Computed values

According to r2SCAN, Ti at the Σ5 (310)[001] symmetric tilt grain boundary in fcc Cu (substituting for Cu, 1.24 solute atoms per nm²) has a shortest Ti-Cu distance of 2.65 Å and an expansion normal to the boundary, relative to the clean one of 0.04 Å.

According to r2SCAN, the θ-CuAl₂ (112)[11̄0] symmetric tilt grain boundary with Ti replacing Cu (1.21 at/nm² of solute) (remark: may include another fault beside the boundary; a lower structure may exist) has a shortest Ti-Cu distance of 2.56 Å, a shortest Ti-Al distance of 2.62 Å and an expansion normal to the boundary, relative to the clean one of 0.07 Å.